{"formula": "CsCl-type CdTm", "sg": "Pm3̄m, #221", "case": "In at the Cd position (InCd), site fraction 1/16", "xc": "DFT (PBEsol)", "energy of substitution [eV]": -0.4}
{"formula": "LuScS2Br2", "case": "sheet", "xc": "BEEF-vdW", "computed widest band gap in the vicinity of the Fermi level [eV]": 2.358, "computed energy separation between the highest filled and lowest empty states [eV]": 2.358}
{"formula": "La₂Pt₃PdSn₂ intermetallic", "sg": "P3m1, #156", "case": "neutral Pd vacancy (VPd), cell size N_atoms = 32", "xc": "DFT (PBEsol)", "N(E) within ~0.4 eV of EF [states/eV per atom]": 0.605}
{"formula": "SrRh2Bi2", "sg": "P21/m", "xc": "MS0", "remark": "doubtful: it includes the strain energy of another functional's geometry", "formation energy per atom [eV per atom]": -0.5}
{"formula": "SSe₂TeZn₄", "sg": "R3m, #160", "xc": "DFT (r2SCAN)", "electron band mass [m_0]": 0.14}
{"formula": "Mo₂S₅Se₅W₃", "sg": "Cm, #8", "case": "nanosheet, number of layers: 2", "xc": "r²SCAN+D3(BJ)-ATM", "cleavage energy Ecl [J m⁻²]": 0.3}
{"formula": "Zr4ZnIn", "sg": "C2/m", "case": "(110) surface, 3.6 Å film", "xc": "DFT (r2SCAN)", "remark": "doubtful", "N(E) within ~0.2 eV of EF [states/eV per atom]": 0.880}
{"formula": "Fr₄Mg₂SSe₃", "sg": "Cm, #8", "xc": "LC-ωPBE", "remark": "doubtful: it includes the strain energy of another functional's geometry", "mixing energy relative to Fr₂MgS₂ and Fr₂MgSe₂ in the Ibam structure [meV/atom]": 1.342}
{"formula": "Cu2FeAlO4", "sg": "P-3m1", "case": "(10-10) surface, 4.9 Å film", "xc": "PBEsol+DMFT", "largest long-lived d-shell local moment in the paramagnetic state [Bohr magnetons]": 4.725, "largest unscreened (instantaneous) d-shell local moment [Bohr magnetons]": 4.751}
{"formula": "vanadium palladium sulfide (VPdS₂)", "sg": "P6̄m2, #187", "case": "(112̄0) surface, d_slab = 9.2 Å", "xc": "WC", "N(E) within ~0.2 eV of EF [states/eV per atom]": 0.592}
{"formula": "aluminum nitride (AlN)", "sg": "F4̄3m, #216", "case": "Ag at the Al position (AgAl), site fraction 1/27", "xc": "hybrid DFT (HSE06)", "remark": "doubtful: the run may have ended in a false, metastable or unconverged electronic or spin state", "computed widest band gap in the vicinity of the Fermi level [eV]": 2.561, "computed energy separation between the highest filled and lowest empty states [eV]": 0.000, "experiment": "undoped AlN (zinc blende, F-43m): band gap 5.34 eV (indirect)"}
{"formula": "scandium niobium cobalt antimonide (ScNbCo₂Sb₂)", "sg": "Pmn2₁, #31", "case": "(010) surface, d_slab = 8.4 Å", "xc": "SOGGA", "remark": "doubtful: the gap is so narrow that the bands may be crossed or inverted", "computed direct band gap [eV]": 0.131}
{"formula": "zirconium rhodium germanide (ZrRh₆Ge₄)", "sg": "P6̄m2, #187", "xc": "hybrid DFT (HSE06)", "elastic stiffness c33 [GPa]": 300.8, "elastic stiffness c44 [GPa]": 100.5, "ν_VRH": 0.327}
{"formula": "MnCo₈ intermetallic", "sg": "I4/mmm, #139", "case": "(001) surface, d_slab = 6.9 Å", "xc": "vdW-DF2", "work function [eV]": 4.9}
{"formula": "Pt₆Ir₄AlCo intermetallic", "sg": "Amm2, #38", "xc": "DFT (r2SCAN)", "remark": "not the ground state", "total magnetic moment per atom [μ_B/atom]": 0.5}
{"formula": "titanium molybdenum silicide (Ti₂MoSi₂)", "sg": "P4/mbm, #127", "case": "neutral Ti-on-Mo antisite (TiMo), cell size N_atoms = 40", "xc": "DFT (r2SCAN)", "N(E) within ~0.4 eV of EF [states/eV per atom]": 0.449}